Computed values

dielectric-dependent range-separated hybrid r²SCAN gives NO_Se in free-standing monolayer 1T-PtSe2 a most stable charge with Fermi level in mid gap of 0.00 e, a highest stable charge of 1 e and a lowest stable charge of -1 e.
dielectric-dependent range-separated hybrid r²SCAN gives Se-substitutional As in freestanding ML 1T-HfSe2 (remark: a charge is only barely stable) a most stable charge with Fermi level in mid gap of -1 e, a highest stable charge of 2 e and a lowest stable charge of -1 e.
dielectric-dependent range-separated hybrid r²SCAN gives Cl adatom, S side, on free-standing monolayer Janus 2H-MoSSe a most stable charge with Fermi level in mid gap of 0.00 e, a highest stable charge of 1 e and a lowest stable charge of -1 e.
HSE06 predicts that an Al atom at an interstitial site inside a suspended 2H-WS2 monolayer (remark: a further charge may be stable) has a most stable charge with Fermi level in mid gap of 0.00 e, a highest stable charge of 0.00 e and a lowest stable charge of -1 e.
HSE06 predicts that platinum adatom on free-standing single-layer 1T-ZrS2 has a most stable charge with Fermi level in mid gap of 0.00 e, a highest stable charge of 2 e and a lowest stable charge of 0.00 e.
dielectric-dependent range-separated hybrid r²SCAN predicts that P on N's site beside a vacancy of N in free-standing monolayer h-BN has a most stable charge with Fermi level in mid gap of 0.00 e, a highest stable charge of 1 e and a lowest stable charge of -1 e.
dielectric-dependent range-separated hybrid r²SCAN gives Si on Mo's site beside a vacancy of S in free-standing monolayer 2H-MoS2 a most stable charge with Fermi level in mid gap of 0.00 e, a highest stable charge of 1 e and a lowest stable charge of -1 e.
dielectric-dependent range-separated hybrid r²SCAN predicts that CH2 on Te's site in free-standing monolayer 2H-MoTe2 has a most stable charge with Fermi level in mid gap of 0.00 e, a highest stable charge of 0.00 e and a lowest stable charge of -1 e.
r²SCAN+rVV10 predicts that CO on S's site in free-standing monolayer 1T-HfS2 has a most stable charge with Fermi level in mid gap of 0.00 e.
HSE06 predicts that Fe on Hf's site in HfZrO4 (P-1) (an ordered alloy, with the pure elements as reservoirs) (remark: a hybrid suits this metal reservoir poorly; not checked against measurements) has a most stable charge with Fermi level in mid gap of -1 e, a formation energy with Fermi level at valence band top (charge +2) of 6.82 eV, a formation energy with Fermi level at valence band top (charge -1) of 9.35 eV and a formation energy with Fermi level at valence band top (charge -2) of 12.79 eV.
dielectric-dependent range-separated hybrid r²SCAN predicts that an adatom of Zn on free-standing monolayer 2H-WSe2 (remark: a charge is only barely stable) has a most stable charge with Fermi level in mid gap of 0.00 e, a highest stable charge of 1 e and a lowest stable charge of 0.00 e.
dielectric-dependent range-separated hybrid r²SCAN gives Sb on Se's site in free-standing monolayer GaSe a most stable charge with Fermi level in mid gap of -1 e, a highest stable charge of 1 e and a lowest stable charge of -1 e.